Calculated properties

[r²SCAN] TaTi2Cr3P3 [Amm2]: average distance d_avg from Ti to the 11 nearest atoms = 2.660 Å
[r²SCAN] Hf5TiCuTe2 [Amm2]: average distance d_avg from Ti to the 11 nearest atoms = 3.103 Å